First-principles data

scandium aluminate (ScAlO₃) in C2/m, (100) slab, film thickness 18.5 Å by GGA-PBE (remark: doubtful: it includes the strain energy of another functional's geometry) -> specific surface energy 0.53 J m⁻²
YAgF4 in R-3m, (11-20) surface, 7.9 Å film by GGA-PBE -> specific surface energy 0.38 J m⁻²
potassium chloride (KCl), (001) slab, film thickness 6.2 Å by GGA-PBEsol -> specific surface energy 0.13 J m⁻² [expt.: surface energy = 0.11 J/m² (single crystal, (001) face, 298 K, in air, cleavage)]
Al₂NP in P3m1, (11-20) slab, film thickness 5.2 Å by PET-OMAD-S+D3(BJ) (machine-learned potential) -> specific surface energy 1.13 J m⁻²
zinc blende boron nitride, (110) slab, film thickness 6.4 Å by GGA-PBE (remark: doubtful: it includes the strain energy of another functional's geometry) -> specific surface energy 2.84 J m⁻²
cobalt aluminide (CoAl) in C2/m, (001) slab, film thickness 11.6 Å by GGA-PBEsol -> specific surface energy 2.18 J m⁻²
ScAlN₂ in R-3m, (11-20) slab, film thickness 4.6 Å by PET-MAD-S 1.6 (machine-learned potential) -> specific surface energy 3.28 J m⁻²
Sn₂Si₃C₂Ge₃ in R3m, (11-20) slab, film thickness 3.7 Å by PET-MAD-S 1.6 (machine-learned potential) -> specific surface energy 0.55 J m⁻²
titanium dioxide(B) in C2/m, (110) slab, film thickness 3.6 Å by Buckingham (force field) -> specific surface energy 1.11 J m⁻² [expt.: TiO2 (rutile, P42/mnm): mean surface energy = 2.2 J/m² (surface enthalpy)]
CaZn₂Sb₂ in P-3m1, (11-20) slab, film thickness 4.4 Å by GGA-PBEsol -> specific surface energy 0.50 J m⁻²
Sr₃AlN₃ in P6₃/m, (0001) slab, film thickness 8.0 Å by GGA-PBEsol -> specific surface energy 0.58 J m⁻²
hexagonal lithium peroxide, (11-20) slab, film thickness 7.9 Å by MACE-MPA-0 (machine-learned potential) -> specific surface energy 0.89 J m⁻²
W2Mo in Fmmm, (001) surface, 20.2 Å film by EAM (force field) -> specific surface energy 2.68 J m⁻²
HfIrSi₂ in Pmn2₁, (110) slab, film thickness 9.9 Å by GGA-PBE -> specific surface energy 1.32 J m⁻²
rock salt lead telluride in Fm-3m, (001) slab, film thickness 16.1 Å by PW91 (remark: doubtful: it includes the strain energy of another functional's geometry) -> specific surface energy 0.23 J m⁻²
Al₃P₂As in Imm2, (100) slab, film thickness 3.9 Å by DFT-LDA -> specific surface energy 0.84 J m⁻²
PtNiGeSi in Pmc2₁, (010) slab, film thickness 12.0 Å by GGA-PBEsol (remark: doubtful: it includes the strain energy of another functional's geometry) -> specific surface energy 2.08 J m⁻²
BaSrF2Cl2 in Imma, (110) surface, 6.5 Å film by GGA-PBE -> specific surface energy 0.40 J m⁻²
bismuth-I, (0001) slab, film thickness 11.6 Å by GGA-PBE (remark: doubtful: it includes the strain energy of another functional's geometry) -> specific surface energy 0.15 J m⁻² [expt.: Bi (phase not stated): mean surface energy = 0.55 J/m² (523 K)]
EuSrO2 in P4/mmm, (110) surface, 7.7 Å film by GGA-PBE -> specific surface energy 0.51 J m⁻²
rock salt lithium bromide in Fm-3m, (001) slab, film thickness 16.5 Å by PET-OMat-S (machine-learned potential) -> specific surface energy 0.09 J m⁻²
CdAs in Pbca, (001) slab, film thickness 12.2 Å by GGA-PBE -> specific surface energy 0.35 J m⁻²
WAs in P6₃mc, (10-10) slab, film thickness 10.5 Å by GGA-PBE -> specific surface energy -0.36 J m⁻²
MnZnS₂ in P3m1, (11-20) slab, film thickness 7.7 Å by DFT-LDA (remark: not the ground state; doubtful: it includes the strain energy of another functional's geometry) -> specific surface energy 0.61 J m⁻²